Simulation summary

Crystal	Symmetry	System	Functional	Remark	Result
a single Pt adatom on Si(100)-(2×1), with one H on each dimer atom	-	-	DFT (PBEsol)	the same calculation in r2SCAN+rVV10 missed its lab check on metal adatoms; the adatom is metastable, as it's lower once it enters or rearranges the surface	adsorption energy relative to the free atom (negative = bound) -5.610 eV
single Ir adatom on a WS2 monolayer	-	-	r2SCAN+rVV10	-	distance to the closest S atom at the energetically most favorable site 2.22 Å; adsorption height at the most stable site, measured from the clean surface's topmost atom 1.14 Å; q_Bader at the most stable adsorption site 0.15 e; absolute Hirshfeld spin moment of the adatom at its most stable site 0.63 μB
a-InZnO (In:Zn = 1:1)	-	O atom (bonded to 2 In and 1 Zn at 1.97 to 2.08 Å), pristine structure from quench run 5	DFT (r2SCAN)	such values missed their lab check; a learned potential made the glass	nuclear quadrupole coupling constant C_Q of ¹⁷O 2.66 MHz; electric field gradient asymmetry parameter 0.13
an SnS-type monolayer of SnGeSe2 (Ge and Se above, Sn and Se below)	-	relaxed from a polar start	r2SCAN+rVV10	not checked against measurements	EV − E_vac(top) at 0.78 along Γ→X -5.053 eV; Y-valley conduction band edge Ec relative to the vacuum level on the upper side -3.712 eV
a-InZnO (In:Zn = 2:1)	-	O atom (bonded to 4 In; to 3 In and 1 Zn without the defect; 3.45 Å from the defect) at an O vacancy holding one H (charge -1; as H on metal; the missing O was bonded to 2 In and 1 Zn; nearest metals In at 1.4 Å, In at 2.0 Å, Zn at 3.1 Å, Zn at 3.2 Å and In at 3.7 Å)	HSE06 on r2SCAN geometries	such values missed their lab check; a learned potential made the glass; metals trap two of the electrons, and in HSE06 such forms are almost never as stable as charge +1; includes a lasting rearrangement of the glass; the sign means little, as η is near 1	nuclear quadrupole coupling constant C_Q of ¹⁷O -2.39 MHz
Ge (germanium)	-	In–N complex (InGe–NGe), at the measured lattice, charge 0, atom: Ge with 1 N at 2.06 Å and 3 Ge at 2.48 to 2.52 Å, 2.1 Å from the defect	r2SCAN ΔSCF	such values missed their lab check; one k-point can split like atoms by about 0.3 eV	initial-state component of the germanium 2p XPS chemical shift, referenced to the defect-free host 0.54 eV
pristine (100) face of TiN	-	ordered monolayer of the sulfonic acid C8H18O3S (R-SO3H → RSO3* + ½ H2, R = octyl), Γ = 3.74 molecules nm⁻², 1/cell	BEEF-vdW on rev-vdW-DF2 geometries	this kind of calculation missed its lab check; such changes were mostly too negative	WF shift vs. uncoated substrate 1.21 eV
HfZrO4 (HZO)	Pc	Sr–vacancy complex (SrHf–VO), polar orthorhombic phase, Hf and Zr in alternate (001) planes, charge -1, spin 1/2, on the O site with 2 Hf and 1 Zr at a mean 2.11 Å, about C1 symmetry, nucleus: O with 2 Hf at 2.12 to 2.24 Å and 2 Zr at 2.15 to 2.21 Å, 2.21 Å from the atom with the most spin	r2SCAN on HSE06 geometries	-	quadrupolar coupling constant χ of oxygen-17 -1.24 MHz; N↑ − N↓ in the atom's Voronoi cell 0.012 electrons
inward diffusion of N at the Co/Si-terminated CoSi(100) surface	-	1.3 N atoms/nm², from its most stable site on the surface to that up to 2.15 Å deep	r2SCAN+rVV10 on rescaled rev-vdW-DF2 geometries	not checked against measurements; the slab may have a lower magnetic state	overall ΔE‡ (no ZPE correction) 2.49 eV
α-cristobalite-type SiO2(101) with a surface NH2 concentration of 4.9 × 10¹⁸ m⁻²	-	surface N atom (bonded to 2 H and Si, and to Al of the adsorbate; donating an H bond to N; 0.3 Å below the adsorbate-free surface's top heavy atom) beside the adsorbed product of the step N-H* + AlMe2(OiPr) → N-AlMe(OiPr)* + CH4, areal coverage of 0.61 per square nanometer	HSE06 ΔSCF on r2SCAN+rVV10 geometries	its lab check passed, but had no case like this; one of several forms of this termination; the surface is metastable, as it has a lower form; the product may have lower forms	N 1s core-level binding energy (CLBE, from the surface's pre-adsorption vacuum level, aligned to one measured peak) 404.46 eV
GaAs (gallium arsenide)	-	Sn–vacancy complex (SnGa–VAs), charge +1, spin 1/2, about Cs symmetry, nucleus: Ga with 4 As at 2.45 to 2.47 Å, 4.15 Å from the atom with the most spin	r2SCAN on HSE06 geometries	this charge is never the stable one	N↑ − N↓ in the atom's Voronoi cell 0.026 electrons
Al2O3(1-102) (α phase, clean surface)	-	O atom (in C2H3O2; bonded to C, and to Al of the surface; accepting an H bond from O; one of 2 alike) of reacted acetic acid (split into C2H3O2 (on Al) and H (on O)), areal coverage of 0.82 per square nanometer	r2SCAN on r2SCAN+rVV10 geometries	other products may be lower	ground-state QTAIM charge of O -1.35 e; Bader charge of O with the core hole (hole charge included) -0.77 e; screening electrons gained by the adsorbate with the core hole (Bader count, which overstates charge transfer) 0.13; spread of the O 1s initial-state shifts across like atoms (highest minus lowest) 0.16 eV